Crystal & Space group & Method & Electron DOS mass mde [m_e] & Nc at room temperature [cm⁻³] & Spacing of the two lowest CBs [eV] & Effective mass (holes) [m_e] & Hole density-of-states effective mass [m_e] & 300 K effective density of valence-band states NV [cm⁻³] \\
\hline
tetragonal Ra3TiO5 & I4/mcm, #140 & DFT (r2SCAN) & 1.1 & 2.9e+19 & 0.48 & 1.2 & 7.0 & 4.6e+20 \\